transition-state theory on r2SCAN+rVV10 predicts that the reaction Si-O + HCl → Si-Cl + H-O of one molecule with one Si-O bond in non-crystalline SiOCN with 11 atom % H (represented by Si40O40N18C10H14) (at a single typical bond 1.66 Å long, where the attacked Si has 2 Si–O, 1 Si–N and 1 Si–C bonds and the leaving O has 2 O–Si bonds 120° apart) (remark: not checked against measurements; the glass is a bond-switching model; the highest of 2 saddles; rough, as the saddle's unstable mode wasn't resolved; no tunnelling or back reaction) has a log10 of the prefactor in s⁻¹ (including the zero-point term, 25 °C) of 11.4, a log10 of the rate constant in s⁻¹ (once the molecule is beside the bond, 400 °C) of -4.3, a log10 of the rate per bond in s⁻¹ (in equilibrium with the gas at 1 bar, 400 °C) of -11.3, a log10 of the prefactor in s⁻¹ (including the zero-point term, 400 °C) of 12.0, a log10 of the rate constant in s⁻¹ (once the molecule is beside the bond, 900 °C) of 2.9 and a log10 of the rate per bond in s⁻¹ (in equilibrium with the gas at 1 bar, 900 °C) of -4.1.

r2SCAN on HSE06 geometries predicts that Pd at the Si position (Pd_Si) in 4H-SiC (4H polytype, charge -1, spin 3/2, on the hexagonal site of Si, about C3v symmetry, nucleus: C with 4 Si at 1.87 to 1.90 Å, 4.79 Å from the atom with the most spin, mean of 3 alike) (remark: in a test radical the isotropic part was over 25% off the all-electron value) has an isotropic ¹³C hyperfine coupling a of 4.43 MHz and an axial ¹³C hyperfine coupling b (A∥ = a + 2b) of 0.72 MHz.

r2SCAN+rVV10 on rev-vdW-DF2 geometries predicts that an ordered monolayer of C6H6O (R-OH → RO* + ½ H2, R = phenyl) on bare Al(111) (remark: not checked against measurements; a thicker slab binds a little more weakly; a small difference, which magnifies errors) has a reaction energy per added molecule (on going from 3.63 to 4.15 per nm², negative if favourable) of -1.2 eV and a reaction energy per added molecule (on going from 4.15 to 4.84 per nm², negative if favourable) of -2.0 eV.

RPBE//rev-vdW-DF2 predicts that NH2N adsorbed on the Rh (100) facet (remark: the same calculation in rev-vdW-DF2 missed its lab check) has a formation energy (against NH3(g) and H2(g)) of 1.75 eV.

DD-PBE0 on HSE06 geometries predicts that an O vacancy complexed with S at the O position (V_O–S_O) in alpha-quartz SiO2 (charge -1, spin 1/2, about C1 symmetry, nucleus: Si with 3 O at 1.62 to 1.63 Å and 1 S at 2.07 Å, 3.59 Å from the atom with the most spin) (remark: a lower, rearranged state exists; the isotropic part lacks core polarization) has an isotropic ²⁹Si hyperfine coupling a of -19.1 MHz and an axial ²⁹Si hyperfine coupling b (A∥ = a + 2b) of -1.24 MHz.

BEEF-vdW on rev-vdW-DF2 geometries gives an ordered monolayer of the thiol C6H5F9S (R-SH → RS* + H*, R = 1H,1H,2H,2H-perfluorohexyl, H* on a surface anion) on bare rutile SnO2(110) (1.86 molecules per nm², 2 per cell) (remark: this kind of calculation missed its lab check; sensitive to the slab's thickness; such changes were mostly too negative) a change in work function on coating (the step in the vacuum level, with no band bending) of -0.52 eV.

HISS predicts that a complex of hydrogen with silicon-site boron close to where Si4O5N2 meets (001)-oriented Si (located in Si, interface 1 at a distance of 3.5 Å) (remark: one site in one model; not checked against measurements) has a passivation reaction energy (negative if exothermic) exchanging atoms with H2 molecules (Fermi level at mid-gap of Si) of 0.02 eV.

r2SCAN predicts that vacancy-mediated Be diffusion in RuTi intermetallic in Pm-3m (occupying the Ti lattice site, associated with a missing Ti atom) (remark: not checked against measurements; may not be converged with the cell's size) has a solute-vacancy binding energy (positive if they attract) of -0.27 eV.

LAK ΔSCF on r2SCAN geometries gives an In atom (neighbours O at 2.03, 2.10, 2.10, 2.20 and 2.34 Å; nearest metal Ga at 3.19 Å; 2.36 Å from the defect) at an O vacancy (charge +2; the missing O was bonded to 2 In and 2 Ga; nearest metals Ga at 2.2 Å, Ga at 2.3 Å, In at 2.3 Å, In at 2.4 Å and Ga at 3.6 Å) in amorphous In-Ga oxide (In:Ga = 3:1) (remark: not checked against measurements; a learned potential made the glass; without the cell's charged background, about 0.2 eV higher per unit of positive charge) a core-level In 3d binding-energy shift (relative to its element's mean in the defect-free film) of 0.46 eV.

rev-vdW-DF2 with HSE06 band edges predicts that Li on Zr's site in ZrSiO4 in I41/amd (with the pure elements as reservoirs) (remark: an unsure finite-size correction; not checked against measurements) has a formation energy with Fermi level in mid gap of 7.58 eV and a most stable charge with Fermi level in mid gap of -3 e.

r2SCAN molecular dynamics predicts that one impact of a neutral 25 eV Ar atom on rearranged form of bare β-Si3N4(0001) (incident along the normal, on a line that passes 1.78 Å from N 0.8 Å below the top and 0.46 Å from Si 1.9 Å below the top, slab at 0 K, depths below the host's highest atom, negative above it) (remark: one trajectory, not a mean) has a kinetic energy of the projectile (at 42.3 fs) of 2.42 eV, a kinetic energy of the projectile (at 58.6 fs) of 3.18 eV, a kinetic energy of the projectile (at 74.4 fs) of 3.32 eV, a kinetic energy of the projectile (at 89.1 fs) of 3.92 eV, a kinetic energy of the projectile (at 117 fs) of 4.26 eV and a kinetic energy of the projectile (at 130.8 fs) of 4.26 eV.

RPBE predicts that an O vacancy near the SiO2/4H-SiC interface on the polar basal-plane faces (5.6 Å into the amorphous SiO2 from interface 2, the C face, (000-1), of 4H-SiC against SiO2, total charge 0, reaction: Si-Si + a free H atom → Si• + H-Si, or a bridge of H) (remark: one path at one site in one model; not checked against measurements) has an energy of the initial state relative to the neutral site alone and a free H atom of 0.13 eV, an energy of the transition state relative to the neutral site alone and a free H atom of 0.37 eV and an energy of the final state relative to the neutral site alone and a free H atom of -0.68 eV.

r2SCAN gives a Si vacancy complexed with N in an interstitial position (V_Si–N_i) in lanthanum silicide LaSi2 in I41/amd (in a hole beside the vacant site) (remark: not checked against measurements) a formation energy relative to that of N's most stable site (extreme La-rich limit, where a native defect costs no energy) of 0.00 eV, a formation energy relative to that of N's most stable site (extreme Si-rich limit, where a native defect costs no energy) of 0.75 eV and a formation energy relative to that of N's most stable site (chemical potentials midway between their two extremes) of 0.04 eV.

HSE06 on r2SCAN geometries gives an H on metal at an O vacancy holding one H (charge +1) in amorphous InGaO_x (In/Ga = 1/2) (remark: such values missed their lab check, which had only other elements; a learned potential made the glass; some sites aren't minima in HSE06; some sites include a lasting rearrangement of the glass) a size of the quadrupole coupling C_Q of ²H (mean over the 3 sites where it's bonded to 2 In and 1 Ga) of 0.062 MHz and a size of the quadrupole coupling C_Q of ²H (mean over the 7 sites where it's bonded to 1 In and 1 Ga) of 0.071 MHz.

r2SCAN gives Cl at the N position (Cl_N) in BN in F-43m (electrically neutral) a displacement of Cl from the lattice site of 0.02 Å.

binary-encounter-Bethe (BEB) theory on G0W0 levels//ωB97X-D3(BJ) gives gaseous IrBr3 (name: iridium tribromide) (remark: not checked against measurements) a peak total electron-impact ionization cross section of 19.1 Å² and an electron energy at the peak of the ionization cross section of 64 eV.

PBE0-D3(BJ)//ωB97X-D3(BJ) predicts that the gas-phase dissociative electron attachment e⁻ + NbHEt4 → NbEt4 + H⁻ (remark: not checked against measurements) has a thermochemical threshold energy at 0 K of 1.65 eV.

PBE0-D3(BJ)//ωB97X-D3(BJ) gives the reaction CpNi(NO)(g) + HI(g) → NiI(NO)(g) + C5H6(g) (remark: the same calculation in ωB97M-V missed its lab check on activation energies; spin-contaminated) an activation enthalpy at 298 K (from separated reactants, singlet path) of 58.2 kJ/mol.

HSE06 ΔSCF on r2SCAN+rVV10 geometries predicts that a C atom (in C6H14O2Ti; bonded to 3 H and C; 3.6 Å above the adsorbate-free surface's top heavy atom; one of 2 alike) of the adsorbed product of the step O-H* + O-Ti(OiPr)3* → (O)2Ti(OiPr)2* + iPrOH (earlier: Ti(OiPr)4 binds at O-H and loses OiPr as iPrOH) on hydroxylated monoclinic HfO2(-111), with 2.3 terminal OH and 2.3 bridging OH per nm² (coverage 0.76 per nm²) (remark: not checked against measurements; the product may have lower forms) has a core-level C 1s binding-energy shift (relative to C bonded to 3 H and C in gaseous Ti(OiPr)4) of -0.15 eV.

rev-vdW-DF2 gives an ordered monolayer of the carboxylic acid C7H5F9O2 (R-COOH → RCOO* + ½ H2, R = 1H,1H,2H,2H-perfluorohexyl) on clean (110) facet of NiAl (areal density 2.89 nm⁻², 1-molecule supercell) (remark: this kind of calculation missed its lab check) a monolayer thickness (from the uncoated surface's top atom to the molecules', not counting H) of 8.9 Å.

r2SCAN predicts that interstitial O complexed with H in an interstitial position (O_i–H_i) in bixbyite Y2O3 (charge +1, C1 symmetry, local vibrational mode: the 4th highest of 4, a bend or wag of H across its bond to O) (remark: the structure may be metastable in r2SCAN) has an isotope shift of the harmonic wavenumber (¹⁸O in place of ¹⁶O at an O 0.99 Å from the defect's H) of -1.4 cm-1.

rev-vdW-DF2 predicts that an ordered monolayer of the alkyne C12H5F17 (R-C≡CH → RCC* + ½ H2, R = 1H,1H,2H,2H-perfluorodecyl) on bare Ta(110) (remark: not checked against measurements; a small difference, which magnifies errors) has a reaction energy per added molecule (on going from 2.61 to 3.26 per nm², negative if favourable) of -4.9 eV and a reaction energy per added molecule (on going from 3.26 to 3.72 per nm², negative if favourable) of -4.1 eV.

r2SCAN predicts that an In atom (bonded to 5 O; to 4 O without the defect; 2.88 Å from the defect) at interstitial H (charge +1; as a hydroxyl; nearest metals Zn at 2.4 Å, Zn at 2.4 Å, Zn at 2.5 Å, In at 2.7 Å and Zn at 2.7 Å) in amorphous InZnO_x (In/Zn = 1/5) (remark: not checked against measurements; a learned potential made the glass; without the cell's charged background, about 0.2 eV higher per unit of positive charge; with the core hole its sign may differ) has an initial-state In 1s binding-energy shift (relative to its element's mean in the defect-free film) of 0.30 eV and an initial-state In 1s binding-energy shift (relative to the same atom without the defect) of -0.03 eV.

optB88-vdW//rev-vdW-DF2 predicts that the reaction Al(N(CH3)2)2(Me-amd)* → Al(N(CH3)2)2* + Me-amd* on Al-terminated Ni2Al3(10-11) (Me-amd: N,N'-dimethylacetamidinate) (remark: this method puts whole depositions too far uphill) has a reaction energy (each species adsorbed separately) of -0.35 eV.